Computed values

When the (100) surface plane of monoclinic VTiO3 [P21/m, monoclinic] (t_film = 9.1 Å) is calculated with HSE, the net magnetization is 0.54 μ_B/atom.

When tetragonal In2Ni2Co2ZrHf [P-4m2, tetragonal] is calculated with LDA, the net magnetization is 0.12 μ_B/atom.

We ran HSE12s on Sr2CoCuP2 [P-6m2] (remark: doubtful: the run may have ended in a false, metastable or unconverged electronic or spin state) and found that its net magnetization is 0.33 μ_B/atom.

We ran HSE on the (10-10) surface of MnCoGe [P63/mmc] (10.4 Å film) and found that its net magnetization is 1.58 μ_B/atom.